Computed values

interstitial C at the (112)[1-10] symmetric tilt grain boundary in C11b WSi2, Γ = 1/0.82 atoms/nm² | PBEsol (remark: not checked against measurements) | change in Griffith work of interfacial separation per solute atom (Rice-Wang, negative if embrittling), solute at the energetically preferred site on either fracture surface: -1.04 eV